Simulation summary

Au2S3I [R-3m]; SevenNet-l3i5 (machine-learned potential); ΔEf: 0.05 eV per atom
zinc-blende SiGe [F-43m]; PBEsol0; calculated bandgap: 1.67 eV; vs experiment: Si0.5Ge0.5 (alloy, amorphous): optical gap = 1.45 eV (film, hydrogenated a-Si,Ge:H, about 50 at.% Ge, glow discharge, Tauc plot)
ordered Cd0.25Hg0.25Zn0.5S [P3m1], -1% equibiaxial strain in (10-10); HSE06@PBE; calculated bandgap: 1.83 eV
NaCl-type tin monophosphide; AM05; DOS within ~0.2 eV of EF: 0.311 states/eV per atom; average electron speed at the Fermi level: 14.21 10⁵ m/s
zinc blende Sn0.5Ge0.5; PBEsol (remark: without LO-TO splitting); highest-frequency Γ mode without LO–TO splitting: 226 cm^-1
ordered In0.6Ga0.4N [Cm], +1.5% strain applied along the [010] axis; GFN1-xTB (tight binding); cell volume per atom: 15.4 Å3/atom
Ga3B3N5As [P3m1], P = 1 GPa; r2SCAN+rVV10; DOS within ~0.4 eV of EF: 0.110 states/eV per atom
BaAl4 [I4/mmm], +1.5% uniaxial strain along [001]; PBEsol; DOS within ~0.2 eV of EF: 0.268 states/eV per atom; E_strain: 1.400 meV/atom; tension-positive uniaxial stress: 1.361 GPa